DFT-r2SCAN predicts that AuPt in P4/nmm has a calculated band-gap energy of 0.00 eV. In experiments on Au0.5Pt0.5 (alloy), the band gap is 0 eV (metallic, no gap).

DFT-HSE06 predicts that AlGaAg$_{2}$Te$_{4}$ in I-4 has a calculated band-gap energy of 1.61 eV.

DFT-HSE06 predicts that Na2ZnSiS4 in I-4 has a calculated band-gap energy of 4.36 eV.

G0W0 with spin-orbit coupling predicts that Rb$_{2}$SiF$_{6}$ in Fm-3m has a calculated band-gap energy of 12.70 eV.